{"compound": "bare (110)-oriented molybdenum surface", "system": "surface Mo atom (bonded to 10 Mo, and to 2 C of the adsorbate; 0.2 Å above the adsorbate-free surface's top heavy atom; one of 2 alike) beside intact adsorbed tricarbonyl(1,3-cyclohexadiene)ruthenium, coverage 0.89 per nm²", "method": "RPBE ΔSCF on r2SCAN+rVV10 geometries", "remark": "its lab check passed, but had no case like this", "Mo 3d5/2 core-level binding energy relative to EF (calibrated against one experimental peak) [eV]": 227.88, "Mo 3d5/2 CLS relative to the substrate component [eV]": -0.02}
{"compound": "bare (0001)-oriented ruthenium surface", "system": "Mo atom (in F5Mo; bonded to 5 F, and to Ru of the surface) of the adsorbed product of the step MoF6 → MoF5* + F*, coverage 0.99 per nm²", "method": "PBEsol ΔSCF on r2SCAN+rVV10 geometries", "remark": "its lab check passed, but had no case like this; its calibration, in a metal, may not carry over; the product may have lower forms; less sure for a transition metal in a compound", "Mo 3d5/2 core-level binding energy relative to EF (calibrated against one experimental peak) [eV]": 229.87}